Computed values

Si dangling bond back-bonded to three O atoms near the interface of SiO₂ on Si₀.₇₅Ge₀.₂₅(110) strained to Si, 4.3 Å into the amorphous SiO2 from interface 2, total charge 0, reaction: Si-F + H2O → Si-OH + HF by HISS (remark: one path at one site in one model; not checked against measurements) => initial state (IS) energy with the noninteracting neutral passivated defect and H₂O gas molecule as the reference 0.32 eV, saddle-point energy measured from the neutral passivated site and a gas-phase H₂O molecule at infinite separation 1.71 eV, FS energy vs. lone neutral passivated center and H₂O(g) 0.87 eV
monoclinic-phase HfO₂ (1̄11), bare, then loaded with HF at 0.8 per square nanometre, recoil ejection of Hf from the surface, kick along the outward normal to the Hf atom, which has 6 Hf-O and 1 Hf-F bonds to the surface and lies 1.71 Å below the highest atom, 1.31 nm² cell at 0 K, one trajectory after a recoil of 25.3 eV, the departing fragment being the kicked atoms with any ligands that hung on them, less any that have broken away by r²SCAN molecular dynamics => vertical rise of the escaping fragment at 10.3 fs 0.53 Å, vertical rise of the escaping fragment at 20.8 fs 1.04 Å, vertical rise of the escaping fragment at 32.8 fs 1.56 Å, vertical rise of the escaping fragment at 44.8 fs 2.02 Å, vertical rise of the escaping fragment at 61.3 fs 2.53 Å, vertical rise of the escaping fragment at 81.92 fs 3.00 Å
diamond cubic Si (space group Fd3̄m), Sb–C complex (Sb_Si–Cᵢ), net spin moment: 0 μB for charge +1, 1 μB for charge 0 by DFT-r2SCAN (remark: such barriers missed their lab check, and real ones can be far lower) => Eb (Marcus), hole capture, q = 0 0.11 eV
β-Si₃N₄(0001) surface with 6.0 NH₂/nm² and 6.0 NH/nm², reaction N-H* + SiMe(OMe)3 → N-SiMe(OMe)2* + MeOH (first ligand exchange), simulation cell of area 1.50 nm² by rev-vdW-DF2//r²SCAN+rVV10 (remark: r2SCAN+rVV10 missed its lab check on barriers; a higher saddle may lie on the way) => Ea (from the adsorbed state) 1.06 eV, ΔE‡ relative to separated reactants 0.45 eV, activation barrier for the reverse reaction, starting from the adsorbed products 0.61 eV, effective activation barrier E_eff (maximum height of any state above any preceding state, desorption included) 1.06 eV
(101) surface of α-cristobalite SiO₂ with 4.9 Q³ silanols/nm², loss peak (mostly the O-H stretch of OH bonded to Ta; the higher in wavenumber of 2 such) in the infrared difference spectrum (after less before, reacting groups only, field normal to the surface, 20 cm-1 line width) of the step Ta-O-H* + HfCl4 → Ta-O-HfCl3* + HCl (earlier: TaCl5 binds at O-H and loses Cl as HCl, then H2O replaces the grafted group's Cl with OH, releasing HCl (four times)), simulation cell of 1.6 nm² by r²SCAN+rVV10 (remark: such values missed their lab check in r2SCAN+rVV10; the product may have lower forms) => harmonic frequency ω 3839 cm⁻¹
bare (101̄0) facet of GaN, etch step *GaCl + Cl2(g) → *GaCl-Cl + Cl (on 1 N), where Cl is shared with Ga (Cl2 splitting its Cl-Cl bond; once the site has reacted with 1 Cl2), cell area 0.99 nm² by RPBE//r²SCAN+rVV10 (remark: not checked against measurements; other bonds change too; the product is barely a minimum; the product isn't quite the equation's) => ΔE from the separated reactants to the product -1.37 eV
fluorinated bixbyite In₂O₃(111) (F: 10.1 nm⁻²), etch step *InF3 + *O + HF(g) + HF(g) → *InF3-F + *O-H + HF(g) (HF splitting its H-F bond over InF3 and O, with a second HF as the proton's relay), at a site with one In that starts bonded to O at 2.09, O at 2.17, O at 2.29, F at 2.11, F at 2.16 and F at 2.24 Å, 1.78 nm² cell by HSE06-D3(BJ)//r²SCAN+rVV10 (remark: not checked against measurements; a higher saddle may lie on the way; a lower path may exist; a surface atom is also pulled from its site; the saddle covers only a later part of the step; the saddle covers only part of the step; the surface has many forms, and lower ones may exist) => Ea,rev (from adsorbed products) 0.56 eV
C (space group Fd3̄m), substitutional I atom (IC), charge state +2, 1 unpaired electron by r²SCAN + T-matrix (remark: not checked against measurements; leaves out scattering by the defect's spin or reorientation) => minimum resonant phonon-scattering frequency, sharp or broad, from the phase shifts δ(ω) 4.9 THz